First-principles data

crystal	system	theory	remark	energy relative to the monoclinic phase [meV per formula unit]
Si-doped tetragonal ZrO$_{2}$ (P42/nmc) with 12.5% of the cation sites substituted	stress-free, Zr$_{28}$Si$_{4}$O$_{64}$ SQS supercell, one configuration	r2SCAN	the same calculation in r2SCAN+rVV10 missed its lab check; the monoclinic phase is strongly distorted; a more distorted form of the stress-free monoclinic phase is lower; the tetragonal cell is distorted, and is tetragonal only on average	-60.3
non-polar orthorhombic (Pbcn) Hf0.5Zr0.5O2 with Sn on 37.5% of the cation sites	stress-free, one quasi-random Sn12Hf10Zr10O64 cell	LDA	not checked against measurements; the monoclinic phase is strongly distorted	31.8